Calculated properties

reaction Mo(CH2CHCH2)Cp(CO)* → MoCp(CO)* + CH2CHCH2* on Mo(321)
functional: harmonic transition-state theory on r²SCAN+rVV10//rev-vdW-DF2
remark: the same calculation in rev-vdW-DF2 missed its lab check on barriers
log10(kf/s⁻¹) at 200 °C: 7.9
log10(kf/s⁻¹) at 300 °C: 8.9
log10(kf/s⁻¹) at 400 °C: 9.6
log10 of the site-normalized backward rate constant in s⁻¹ at unit coverages, 300 °C: 3.4

CH₂CHCHCH₂O + O → CH₂CHCCH₂O + OH reaction with all species adsorbed on Ru(101̄5)
functional: harmonic transition-state theory on rev-vdW-DF2
remark: this method missed its lab check on barriers
log10 of the site-normalized forward rate constant in s⁻¹ at unit coverages, 200 °C: -5.6
log10 of the site-normalized forward rate constant in s⁻¹ at unit coverages, 300 °C: -2.4
log10 of the site-normalized forward rate constant in s⁻¹ at unit coverages, 400 °C: -0.1
log10 of the site-normalized backward rate constant in s⁻¹ at unit coverages, 300 °C: 0.6

the reaction C2H4* → CH2CH* + H* on Ir(111) precovered with 7.8 CH per nm², 1.03 nm² cell
functional: harmonic transition-state theory on r²SCAN+rVV10//rev-vdW-DF2
remark: the same calculation in rev-vdW-DF2 missed its lab check on clean surfaces' barriers
log10(kf/s⁻¹) at 200 °C: 9.1
log10(kf/s⁻¹) at 300 °C: 9.8
log10(kf/s⁻¹) at 400 °C: 10.2
log10 of the site-normalized backward rate constant in s⁻¹ at unit coverages, 300 °C: 8.7

reaction RhCp(CO)2* → RhCp(CO)* + CO* on Rh(111) precovered with 3.8 NH per nm², 1.57 nm² of surface per periodic cell
functional: harmonic transition-state theory on r²SCAN+rVV10//rev-vdW-DF2
remark: the same calculation in rev-vdW-DF2 missed its lab check on clean surfaces' barriers; the slab's lower magnetic state isn't used; may be too fast, as any rise to the separated fragments isn't counted
log10(kf/s⁻¹) at 200 °C: 9.8
log10(kf/s⁻¹) at 300 °C: 10.3
log10(kf/s⁻¹) at 400 °C: 10.7
log10 of the reactive uptake coefficient at 300 °C, excluding site blocking by the layer: 0.0